First-principles data

optB88-vdW//rev-vdW-DF2 gives CCO* → CO* + C* on Ni(111) (remark: not checked against measurements) a reaction energy E_rxn, non-interacting separate adsorbates of -0.22 eV. DFT-HSE06 predicts that interstitial H near the interface of Al2O3 on Al0.25Ga0.75N(0001) (1.2 Å into the amorphous Al2O3 from interface 1, the Ga face, (0001), of Al0.25Ga0.75N against Al2O3, bonded to 1 O at charge +1, bonded to 1 Al at charge -1) (remark: one site in one model; shallow levels aren't counted; its depth differs with its charge) has an equilibrium trap charge state with the Fermi level at E_v of Al0.25Ga0.75N of 1 e and a lowest-energy charge state with the Fermi level at the Al0.25Ga0.75N CBM of -1 e. ωB97M-V with measured sublimation enthalpies gives the reaction MoH2(EtCp)2(g) + 2 NH3(g) → Mo(s) + 6 C2H4(g) + 2 HCN(g) (remark: this method missed its lab check) an enthalpy of reaction at 298 K of 5.29 eV. DFT-r2SCAN gives silicon on Mo sites in the tetragonal MoSi2(110) / Ta-terminated WC-type TaN(0001) coincidence interface (antisite occupying an Mo site 0.9 Å from the interface plane, one per 0.71 nm², surface cells matched 4:9, rotated by 0.1°, TaN strained 2.8% and 2.5%) (remark: not checked against measurements; an idealized interface, with no sites tried inside the TaN) a solute segregation energy, referenced to a substitutional site in bulk MoSi2 (negative values favour segregation) of -2.34 eV. r2SCAN+rVV10 gives the reaction O-H* + HfCl4 → O-HfCl3* + HCl at a full inhibitor layer of (dimethylamino)trimethylsilane (bound by SiMe3(NMe2) + H* → SiC3H9* + C2H7N; 2.8 per nm²), less one molecule per cell, on OH-terminated amorphous SiO2 (4.1 OH nm⁻²) (1.45 nm² surface unit cell) (remark: one patch of a glass that a learned potential made; the slab has a lower form) a transition-state H–Cl distance (reacting atoms) of 1.45 Å, a transition-state Hf–O distance (reacting atoms) of 2.12 Å, a transition-state O–H distance (reacting atoms) of 1.37 Å and a transition-state Hf–Cl distance (reacting atoms) of 2.76 Å. LAK predicts that N_i in an amorphous-Al2O3 stack bounded by Mo(110) electrodes, with 6.2 more O atoms per nm² (1.3 Å from the outermost atomic plane of the electrode at interface 1, 8.9×10¹³ cm⁻²) (remark: one site in one model; the defect moves or rebonds away from this site) has a change in the electrode's Bader electron count caused by the defect of -1.23 and a Bader charge of the N atom of -1.61 e. LC-ωPBE-D3(BJ)/SMD//B3LYP-D4 gives the splitting of the SiF3-OB(OH)2 cluster (borosilicate glass model) at its Si-O linkage by F⁻ in aqueous medium (3 additional explicit H₂O, etchant at 1 mol L⁻¹, associative reaction path) (remark: this method missed its lab check; no saddle was found, so a constrained structure stands in for it) a first transition-state free energy referenced to the reactants at infinite separation (silicon–fluorine bond formation, 25 °C) of 26.1 kJ/mol. ωB97X-D3(BJ) predicts that the gas-phase formation of Nb(C2H5)F4 and Al(C2H5)2F from NbF5 and Al(C2H5)3 via ligand exchange has a Δ_rS(298 K, 1 bar) of 21.3 J/(mol K) and a zero-point energy difference (products minus reactants) of 2.2 kJ/mol. r2SCAN on HSE06 geometries gives N_O–N_O in indium gallium zinc oxide (InGaZnO4) (space group P2/m, #10) (Ga and Zn ordered in rows, charge +3, spin 1/2, on the O site with 2 Ga and 2 Zn at a mean 1.99 Å and the O site with 1 Ga and 3 In at a mean 2.15 Å, about Cs symmetry, nucleus: O with 2 Ga at 1.83 to 1.89 Å and 2 Zn at 2.12 to 2.13 Å, 4.02 Å from the atom with the most spin) an e²qQ/h for ¹⁷O of -2.66 MHz and a spin density integrated over the atom's Voronoi cell of 0.017 electrons. rev-vdW-DF2 predicts that pseudomorphic V on the bare W-face of WC(0001) (remark: the same calculation in r2SCAN+rVV10 missed its lab check on wetting) has a formation energy per atom of monolayer 1 relative to the unstrained bulk metal (negative = wetting) of 0.38 eV, a ΔE_f (ML 2) per atom vs. unstrained bulk metal of -0.27 eV, a ΔE_f (ML 3) per atom vs. unstrained bulk metal of 0.22 eV and a difference in surface energy between the 1 ML-covered and clean substrate, film atoms referenced to the bulk metal of 0.84 J m-2. DFT-r2SCAN predicts that Ti solute at the (11-24)[1-100] symmetrical tilt grain boundary in hcp Ru (replacing ruthenium 1.2 Å from the grain-boundary plane, one solute atom for every 0.65 nm²) (remark: this method missed its lab check) has an E_seg relative to a substitutional site in bulk Ru (negative if bound) of -0.27 eV. r2SCAN+rVV10 gives pyridine adsorbed on amorphous Si3N4 with 4.3 NH2 and 4.3 NH per nm² (molecularly adsorbed at 0.86 per nm²) (remark: one small patch, and a learned potential made the glass; the surface is metastable, as it has a lower form) a q_ads (Bader, net) of 0.00 e and a shift in the local vacuum level above the surface upon adsorption of -0.54 eV. ωB97X-D3(BJ) predicts that the transition state of the gas-phase ligand exchange SnCl2 + Si2H6 → SnHCl + SiH3SiH2Cl (singlet path) has a Si···Cl separation in the nascent bond of 2.38 Å and a Mayer bond order of the incipient Si···Cl bond of 0.60. DFT-PBEsol predicts that titanium (Ti) (space group P6_3/mmc, #194) (under uniaxial tension along [10-10], all other stress components relaxed) (remark: the same calculation in r2SCAN missed its lab check; in r2SCAN the structure is unstable, or nearly so, even before it's strained; sensitive to the electronic smearing; earlier instabilities weren't tested) has a tensile σ_ideal (first true-stress peak) of 11.9 GPa. transition-state theory on rev-vdW-DF2//r2SCAN+rVV10 gives the reaction O-H* + Ru(tmm)(CO)3 → O-Ru(CO)3(tmm·H)* (Ru(tmm)(CO)3 = tricarbonyl(trimethylenemethane)ruthenium) at a full inhibitor layer of ethanol (bound by EtOH + OH* → C2H5O* + H2O; 5.9 per nm²), less one molecule per cell, on OH-terminated amorphous HfO2 (6.7 OH nm⁻²) (in-plane cell area 1.19 nm², pressure of the gas 10 Pa) (remark: not checked against measurements; from a constrained structure, not a true saddle; one patch of a glass that a learned potential made; the product can fall back, so it assumes a further step that takes 1 s; with estimated vibrations) a lg(r_net / s⁻¹) per site, competing pathways excluded, T = 150 °C of -33.3, a lg(r_net / s⁻¹) per site, competing pathways excluded, T = 250 °C of -29.7 and a lg(r_net / s⁻¹) per site, competing pathways excluded, T = 350 °C of -27.3. DFT-HSE06 predicts that an In dangling bond (backed by two As and one O) with added Cl near the interface of HfO2 on In-terminated InAs(001) (d = 0.2 Å into InAs, measured from interface 1 (HfO2 on the upper, cation-terminated (001) face of InAs)) (remark: one site in one model; the passivant also bonds to other atoms) has a net spin moment, q = 0 of 0.00 μ_B, a closest-neighbor bond length of the Cl atom, to In, charge state 0 of 2.556 Å and an atomic charge of Cl in the intrinsic atomic orbital basis, charge state 0 of -0.30 e.